First-principles data

r2SCAN + spin-orbit coupling predicts that electron transport in triclinic ZnGaAlTeSe3 (P1) has a peak thermoelectric power factor per relaxation time at 300 K for a thermopower magnitude of 100 μV/K or more of 6.6 ×10¹⁰ W/(m K² s) and a peak thermoelectric power factor per relaxation time at 600 K for a thermopower magnitude of 100 μV/K or more of 23 ×10¹⁰ W/(m K² s).
r2SCAN + spin-orbit coupling predicts that positive charge carriers (holes) in rock-salt yttrium nitride (Fm-3m) (remark: The undoped crystal's own electrons and holes change the coefficient by 10 μV/K or more up to 10¹⁸ per cm³ at 600 K and up to 10¹⁹ at 900 K, and the second set's often at heavier doping and lower temperature too. Those values, of which some even have their sign reversed, hang on the gap, and on giving electrons and holes the same relaxation time. r2SCAN usually makes a gap too narrow. HSE06 gives these bands a gap of 1.07 eV) has a peak thermoelectric power factor per relaxation time at 600 K for a thermopower magnitude of 100 μV/K or more of 41 ×10¹⁰ W/(m K² s).
r2SCAN + spin-orbit coupling predicts that electron transport in monoclinic ordered AgBSe0.5S1.5 (C2) has a peak thermoelectric power factor per relaxation time at 300 K for a thermopower magnitude of 100 μV/K or more of 2.6 ×10¹⁰ W/(m K² s) and a peak thermoelectric power factor per relaxation time at 600 K for a thermopower magnitude of 100 μV/K or more of 11 ×10¹⁰ W/(m K² s).
r2SCAN + spin-orbit coupling predicts that holes in Cu2HgGeTeS3 (Cm) (remark: The undoped crystal's own electrons and holes change the coefficient by 10 μV/K or more up to 10¹⁸ per cm³ at 300 K, up to 10¹⁹ at 600 K and up to 10²⁰ at 900 K, and the second set's often at heavier doping and lower temperature too. Those values, of which some even have their sign reversed, hang on the gap, and on giving electrons and holes the same relaxation time. r2SCAN usually makes a gap too narrow. HSE06 gives these bands a gap of 0.80 eV) has a peak thermoelectric power factor per relaxation time at 300 K of 18 ×10¹⁰ W/(m K² s), a peak thermoelectric power factor per relaxation time at 600 K of 44 ×10¹⁰ W/(m K² s) and a peak thermoelectric power factor per relaxation time at 900 K of 65 ×10¹⁰ W/(m K² s).
r2SCAN + spin-orbit coupling gives holes in ZrTeO5 (C2/c) a peak thermoelectric power factor per relaxation time at 300 K of 6.6 ×10¹⁰ W/(m K² s), a peak thermoelectric power factor per relaxation time at 600 K of 17 ×10¹⁰ W/(m K² s) and a peak thermoelectric power factor per relaxation time at 900 K of 27 ×10¹⁰ W/(m K² s).
r2SCAN + spin-orbit coupling gives holes in Ag2CrO4 (Fd-3m) (remark: The undoped crystal's own electrons and holes change the coefficient by 10 μV/K or more up to 10¹⁸ per cm³ at 900 K, and the second set's often at heavier doping and lower temperature too. Those values hang on the gap, and on giving electrons and holes the same relaxation time. r2SCAN usually makes a gap too narrow. HSE06 gives these bands a gap of 2.42 eV) a peak thermoelectric power factor per relaxation time at 300 K of 14 ×10¹⁰ W/(m K² s), a peak thermoelectric power factor per relaxation time at 600 K of 34 ×10¹⁰ W/(m K² s) and a peak thermoelectric power factor per relaxation time at 900 K of 42 ×10¹⁰ W/(m K² s).
r2SCAN + spin-orbit coupling gives holes in Ti2Ni2InSb (I-42d) (remark: The undoped crystal's own electrons and holes change the coefficient by 10 μV/K or more up to 10¹⁹ per cm³ at 600 K and up to 10²⁰ at 900 K, and the second set's often at heavier doping and lower temperature too. Those values, of which some even have their sign reversed, hang on the gap, and on giving electrons and holes the same relaxation time. HSE06 gives these bands a gap of 0.60 eV) a peak thermoelectric power factor per relaxation time at 300 K of 24 ×10¹⁰ W/(m K² s), a peak thermoelectric power factor per relaxation time at 600 K of 45 ×10¹⁰ W/(m K² s) and a peak thermoelectric power factor per relaxation time at 900 K of 51 ×10¹⁰ W/(m K² s).
r2SCAN + spin-orbit coupling gives electrons in Cu2AlBSe4 (I-4) a peak thermoelectric power factor per relaxation time at 300 K of 17 ×10¹⁰ W/(m K² s), a peak thermoelectric power factor per relaxation time at 600 K of 51 ×10¹⁰ W/(m K² s) and a peak thermoelectric power factor per relaxation time at 900 K of 81 ×10¹⁰ W/(m K² s).